DFT results

compound	space group	case	functional	result
PtMo2Ti	P4_2/mmc	-	DFT (PBEsol)	density of electronic states g(E) within roughly 0.4 eV on either side of the Fermi level 1.118 states/eV per atom
famatinite (Cu3SbS4)	-	manganese atom occupying a copper lattice site (Mn(Cu)) (site 1 of 2), 1 in 12	r2SCAN meta-GGA	density of electronic states g(E) within roughly 0.4 eV on either side of the Fermi level 0.277 states/eV per atom; spin polarisation in the vicinity of the Fermi level -3.84 %; net spin magnetization integrated over the cell 4.574 μ_B; largest atomic spin magnetic moment 4.215 μ_B
Zn2PdBa	R3m	-	AM05	density of electronic states g(E) within roughly 0.4 eV on either side of the Fermi level 0.544 states/eV per atom
Ni6SiS2	I4mm	Ga substituting for Si, 1 in 4	DFT (PBEsol)	density of electronic states g(E) within roughly 0.4 eV on either side of the Fermi level 0.621 states/eV per atom
1T-platinum(IV) selenide	-	iridium atom occupying a platinum lattice site (Ir(Pt)), 1 in 18	TASK	density of electronic states g(E) within roughly 0.4 eV on either side of the Fermi level 0.117 states/eV per atom
tetragonal nickel(II) chromite	-	iron atom occupying a nickel lattice site (Fe(Ni)), 1 in 4	DFT (PBEsol)	density of electronic states g(E) within roughly 0.4 eV on either side of the Fermi level 0.957 states/eV per atom; spin polarisation in the vicinity of the Fermi level 5.26 %; net spin magnetization integrated over the cell 30.08 μ_B; largest atomic spin magnetic moment 3.451 μ_B
Al4MoTi	I-4m2	neutral aluminum vacancy (V(Al)) (next to 8 Al and 4 Mo), 48-atom cell	r²SCAN+SOC	density of electronic states g(E) within roughly 0.4 eV on either side of the Fermi level 0.564 states/eV per atom
Sc2TeSe	P-6m2	-	DFT-LDA	density of electronic states g(E) within roughly 0.4 eV on either side of the Fermi level 0.781 states/eV per atom